First-principles data

When Re diffusion along the Σ11 (113)[1-10] symmetric tilt grain boundary in fcc Ir is calculated with DFT-r2SCAN (remark: this method missed its lab check), the E(substitutional Re) − E(most stable Re state there) is 0.00 eV and the energy of the Re_Ir–V_Ir pair relative to the most stable Re state there is 1.46 eV. We ran DFT-PBEsol on Re diffusion along the coincidence interface of Rh(111) with Al-terminated α-Al2O3(0001) (matched at 3:1 surface cells, rotated by 30°, Al2O3 strained by -2.2% and -2.2%) (remark: the same calculation in r2SCAN missed its lab check; an idealized interface; the cell's two interfaces act on each other across the thin layer) and found that its E(substitutional Re) − E(most stable Re state there) is 0.00 eV and its energy of the Re_Rh–V_Rh pair relative to the most stable Re state there is 0.76 eV.